Calculated properties

ordered InSe0.5S0.5 in No. 10, I_S, 1 out of 8; r2SCAN+D3(BJ); mean dopant–neighbour distance over the 3 closest atoms 3.060 Å; change in cell volume per atom -0.537 %
PtCu6 in No. 148; PBEsol; density of states within about 0.2 eV of the Fermi energy 0.314 states/eV per atom; G_H 57.25 GPa; VRH Young's modulus 155.6 GPa; elastic stiffness c11 284.6 GPa; elastic stiffness c12 144.3 GPa; elastic stiffness c13 122.8 GPa
Cd5HgTe6 in P1, Mn substituting for Cd (site 4 of 5), 1 in 10; HSE06; substitution energy E_sub -0.24 eV
ordered Cs0.25K0.25Na2.5As in No. 12; MACE-MPA-0 (machine-learned potential); G_H 8.03 GPa; VRH Young's modulus 20.83 GPa; max. Γ phonon freq. (computed cell) 245.8 cm⁻¹; CsNa5As2–KNa5As2 mixing energy (Immm endmembers as reference) 3.267 meV/atom; Poisson's ratio (Hill) 0.297; aggregate compressional wave velocity V_P 3.524 km s⁻¹
Mn2VS4 in No. 12, (001) surface, slab thickness = 10.4 Å; r2SCAN (remark: doubtful); vacuum work function 5.24 eV
BaSe2S in No. 113; HSE06; unit-cell parameter a 7.177 Å; length of lattice vector c 4.352 Å; volumetric mass density 4.849 g/cm³; average nearest-neighbor distance 2.501 Å; minimum distance between any two atoms 2.223 Å
CrNi5 in No. 123; PBEsol; elastic stiffness c13 193.9 GPa; elastic stiffness c33 337.5 GPa; elastic stiffness c44 155.7 GPa; largest on-site spin moment 0.658 Bohr magnetons; Poisson's ratio (Hill) 0.302; aggregate compressional wave velocity V_P 6.515 km s⁻¹
Fe7Co5Ni2 in P4/mmm; r2SCAN; ΔH_f -0.15 eV per atom
MgAgSn in No. 216, (110) surface, slab thickness = 9.1 Å; r2SCAN; average nearest-neighbor distance 2.771 Å; separation of the film's two opposite outermost atomic planes 7.141 Å; minimum distance between any two atoms 2.729 Å
LaPSe in No. 62; r2SCAN; unit-cell parameter a 7.651 Å; lattice parameter b 3.906 Å; length of lattice vector c 9.787 Å
TaVSi in Pnma, Al substituting for Si, 1 in 8; r2SCAN; unit-cell parameter a 6.570 Å; lattice parameter b 3.367 Å; length of lattice vector c 7.915 Å; mean dopant–neighbour distance over the 9 closest atoms 2.610 Å; change in cell volume per atom 0.837 %
Y2ScGe2 in No. 127; r2SCAN+SOC; density of states within about 0.2 eV of the Fermi energy 0.750 states/eV per atom